Computed values

NaGaGeO4 (space group I-4) | DD-r²SCANH | computed band gap: 7.2 eV
Zn3CdGa2P2N8 (space group P1) | PBEsol | computed band gap: 1.7 eV
TaPd2 (space group Immm), +3.6% biaxial strain in the (001) plane | HSE06 | computed band gap: 0.0 eV
Pb5ZnSe2Te4 (space group P3m1) | HSE06 | computed band gap: 1.0 eV
chalcopyrite magnesium germanium diarsenide | MS1 | computed band gap: 1.2 eV
tetragonal platinous sulfide, [001]–[100] shear strain: +0.75% | PBEsol | computed band gap: 0.5 eV [measured: unstrained PtS (P42/mmc): optical gap = 0.8 eV (298 K)]
Mg2GaSi (space group Amm2) | PBEsol | computed band gap: 0.0 eV
K2AcYSe4 (space group P2/m) | DSH | computed band gap: 3.8 eV
AgGaSe2O8 (space group C2/m) | HSEsol | computed band gap: 3.1 eV
Sr3Ti2ZrO9 (space group P-3m1), under biaxial strain of +1.2% in the (0001) plane | evGW@r²SCAN | computed band gap: 4.7 eV
Cs2Rb2BeP2 (space group R-3m) | RS-DDH | computed band gap: 2.2 eV
Rb2AgTlI4 (space group P2/m), same cell size and shape as Rb2KTlI4 | HSE06 | computed band gap: 3.8 eV
antimony selenide bromide (SbSeBr) (space group P3m1) | HSE06+D3 | computed band gap: 1.4 eV [measured: SbSeBr (SbSI type, Pnma): band gap = 1.84 eV]
Cd2SeTe (space group R3m) | r²SCAN+rVV10 | computed band gap: 0.6 eV
WMo2 (space group Fd-3m) | LDA | computed band gap: 0.0 eV
Ba2GeSe4 (space group P21/m) | r²SCANh | computed band gap: 2.5 eV
Sn2SO2 (space group Cm) | rVV10 | computed band gap: 1.0 eV
V3PdCu (space group Fmm2) | HSE06 | computed band gap: 0.0 eV
Ti3Mo (space group P4/nmm) | HSE12+SOC | computed band gap: 0.0 eV
AuInS2 (space group P42/m) | HSE06 | computed band gap: 3.8 eV
HfPtS4 (space group P-3m1), under biaxial strain of +2% in the (0001) plane | optB88-vdW | computed band gap: 0.7 eV
SrCo2B2N (space group I4/mmm), 5 GPa | r²SCAN+SOC | computed band gap: 0.0 eV
NaAuPbTe2 (space group P2/c) | DD-PBE0 | computed band gap: 1.5 eV
TaNbWMo (space group P4mm) | OFR2 | computed band gap: 0.0 eV